Q: What does SevenNet-l3i5 (machine-learned potential) give for MoRh4 in I4/m?
A: The V/N is 14.5 Å³ per atom.

Task: estimate the LAK result for a 2D sheet of chromium disulfide in R3m (N = 2 layers).
Answer: electron effective mass m* 0.86 mₑ

Q: What does r²SCAN+D4 give for a neutral B vacancy in Al6BAs7 in R3m (56-atom cell)?
A: The cell spin magnetic moment is 1 μ_B and the maximum site-projected spin moment is 0.101 μ_B.

Task: estimate the r²SCAN+D3(BJ) result for a sheet of BiIn2SbTe6 in Pm (1 layer).
Answer: average nearest-neighbor distance 2.960 Å, thickness between the outermost atoms 7.181 Å, lattice parameter a 4.294 Å and cell length b 7.414 Å

Q: What does optB88-vdW give for Ca3Zn4 in Immm?
A: The E_f is -0.31 eV/atom.

Q: What does hybrid DFT (HSE06) give for a neutral vacancy on the gallium sublattice (V_Ga) in ordered In0.6Ga0.4As0.6Sb0.4 in I-4m2 (calculated in a cell of 30 atoms)?
A: The theoretical E_LUMO − E_HOMO is 0.000 eV.

Q: What does DFT (PBEsol) give for a neutral Mn-on-Co antisite in Mn4Co3 in R-3 (28-atom cell, Co-rich) (remark: doubtful)?
A: The energy of formation is 0.08 eV.

Q: What does PET-OMat-S (machine-learned potential) give for MnFe5 in P6/mmm?
A: The shear modulus (VRH average) is 85.21 GPa, the E_VRH is 194.4 GPa, the elastic stiffness constant C11 is 205.6 GPa, the elastic stiffness constant C12 is 20.21 GPa, the elastic stiffness constant C13 is 18.30 GPa and the elastic stiffness constant C33 is 298.8 GPa.

Q: What does HSE03 give for IrCo2Al3 in P4/mmm?
A: The density of electronic states g(E) within roughly 0.4 eV on either side of the Fermi level is 0.330 states/eV per atom, the DOS spin polarization near EF is -12.78 % and the maximum site-projected spin moment is 1.015 μ_B.

Q: What does hybrid DFT (HSE06) give for a niobium dopant on a scandium site (Nb_Sc) in ScZr3Ru4 in R-3m (1 in every 4 substituted)?
A: The density of electronic states g(E) within roughly 0.4 eV on either side of the Fermi level is 0.197 states/eV per atom.

Q: What does WC give for the MgSc4Zr(110) surface in P4/mmm (t_film = 11.3 Å)?
A: The density of electronic states g(E) within roughly 0.2 eV on either side of the Fermi level is 1.692 states/eV per atom.

Q: What does hybrid DFT (HSE06) give for a silicon dopant on an arsenic site (Si_As) in K2CaMgAs2 in P-4m2 (1 in every 8 substituted) (remark: doubtful: it includes the strain energy of another functional's geometry)?
A: The energy of substitution is 2.86 eV.

Q: What does DFT (r2SCAN) give for the Fe4ZnGa(110) surface in C2/m (t_film = 7.0 Å)?
A: The surface energy per unit area is 1.41 J/m².

Q: What does DFT (PBEsol) give for a barium dopant on a calcium site (Ba_Ca) in Ca2CoC in I-42d (1 in every 12 substituted)?
A: The density of electronic states g(E) within roughly 0.4 eV on either side of the Fermi level is 0.613 states/eV per atom.

Task: estimate the hybrid DFT (HSE06) result for the Ba2CaF6(010) surface in Immm (t_film = 8.9 Å).
Answer: surface energy per unit area 1.25 J/m²

Task: estimate the hybrid DFT (HSE06) result for the PbSnSe2(11-20) surface in R-3m (t_film = 4.3 Å).
Answer: theoretical smallest direct gap 1.896 eV

Task: estimate the DFT (PBEsol) result for a tungsten dopant on a scandium site (W_Sc) (8-fold site) in Sc4Pt3Ag in R-3m (1 in every 16 substituted).
Answer: density of electronic states g(E) within roughly 0.4 eV on either side of the Fermi level 0.737 states/eV per atom

Task: estimate the DFT (r2SCAN) result for the PdAgO2(001) surface in P2/m (t_film = 8.4 Å).
Answer: surface energy per unit area 1.07 J/m²

Task: estimate the vdW-DF2 result for LiTaCoAl in F-43m.
Answer: theoretical widest band gap in the vicinity of the Fermi level 0.804 eV and theoretical E_LUMO − E_HOMO 0.804 eV

Q: What does r²SCAN+rVV10 give for the Ti2MoGe6(001) surface in C222 (t_film = 20.1 Å)?
A: The electron work function is 4.05 eV.

Task: estimate the vdW-DF3-opt1 result for the Sc5RhAg4(101) surface in P4/mmm (t_film = 13.0 Å) (remark: doubtful: it includes the strain energy of another functional's geometry).
Answer: surface energy per unit area 1.59 J/m²

Q: What does hybrid DFT (HSE06) give for Li6AsPS2Se6 in Cm?
A: The V/N is 22.5 Å³ per atom.

Task: estimate the DFT (r2SCAN) result for a slab model of the (110) surface of Ca5PdAu4 (thickness ≈ 8 Å).
Answer: density of electronic states g(E) within roughly 0.2 eV on either side of the Fermi level 0.560 states/eV per atom

Task: estimate the vdW-DF-C09 result for Ge substituting for S (site 3 of 4) in 6R-TaS2 in R3m (1 in 16) (remark: doubtful: it includes the strain energy of another functional's geometry).
Answer: energy of substitution 3.41 eV

Task: estimate the DFT (r2SCAN) result for a (010) film of Fe2PVO7 (about 8 Å thick ({11-20} on the underlying hexagonal axes), with S for the outermost O).
Answer: magnetization M 0.73 μB per atom

Task: estimate the DFT (r2SCAN) result for Fe4AlSi3 in P4/mmm.
Answer: density of electronic states g(E) within roughly 0.4 eV on either side of the Fermi level 0.450 states/eV per atom

Task: estimate the PET-OMat-S (machine-learned potential) result for the (100) surface of Pt2AuAg8 in C2/m (7.0 Å film).
Answer: surface energy per unit area 1.34 J/m²

Task: estimate the MGGAC result for a bromine dopant on an oxygen site (Br_O) (next to 1 Ge and 2 Si) in ordered Ge0.5Si0.5O2 in Cmmm (1 in every 16 substituted) (remark: doubtful: the run may have ended in a false, metastable or unconverged electronic or spin state).
Answer: cell spin magnetic moment 0.007 μ_B and maximum site-projected spin moment 0.008 μ_B

Task: estimate the rigid-ion Morse (force field) result for the barium zirconium oxide(11-20) surface in R-3c (t_film = 11.8 Å) (remark: doubtful).
Answer: surface energy per unit area 2.14 J/m²

Task: estimate the r²SCAN-L result for Zr3Pd4 in R-3.
Answer: density of electronic states g(E) within roughly 0.4 eV on either side of the Fermi level 0.799 states/eV per atom

Q: What does hybrid DFT (HSE06) give for a gallium dopant on an indium site (Ga_In) in Ag5In in P-62m (1 in every 6 substituted)?
A: The density of electronic states g(E) within roughly 0.4 eV on either side of the Fermi level is 0.244 states/eV per atom.

Q: What does DFT (LDA) give for the (11-20) surface of Ti4C3Bi in R-3m (6.3 Å film) (remark: doubtful: it includes the strain energy of another functional's geometry)?
A: The surface energy per unit area is 2.69 J/m².